Calculated properties

With DFT-r2SCAN, we obtain for V_O with 2 added F near the m-HfO2(001)/a-SiO2 interface (2.0 angstroms inside the SiO2 (amorphous) from interface 1) (remark: one site in one model; shallow levels aren't counted) a stable charge across the gap of monoclinic HfO2 of 0.00 e.